Computed values

Y dopant on the Hf site at the 180° (010) domain wall in orthorhombic Pca2_1 Hf0.5Zr0.5O2, with the tetragonal pattern kept and the polar layers in register, cations ordered in planes that alternate along c, at +1% biaxial strain across the polar axis, charge -1, defect at (0, 0, 0) of the non-polar parent's cell, one defect per 53 Å² of wall by LDA on r²SCAN+rVV10 geometries (remark: not checked against measurements; uncorrected for its images' field, which can attract the wall) => binding energy between defect and domain wall, Eb > 0 for attraction 0.100 eV, absolute energy difference between the two domains 0.001 eV
(Y_Hf, V_O) defect pair at the 180° domain wall parallel to (010) in the polar orthorhombic Pca2₁ phase of HfO2, with tetragonal displacements inverted across the wall and no slip of the polar layers, giving local Pbca order, defect associate of charge +1 occupying (0, 0, 0) and (-0.25, -0.25, -0.25) in reduced coordinates of the nonpolar parent, 3-fold coordinated oxygen site, 53 Å² of wall per associate by HSE06 on r²SCAN+rVV10 geometries (remark: not checked against measurements; uncorrected for its images' field, which can attract the wall) => binding energy between defect and domain wall, Eb > 0 for attraction -0.012 eV, absolute energy difference between the two domains 0.661 eV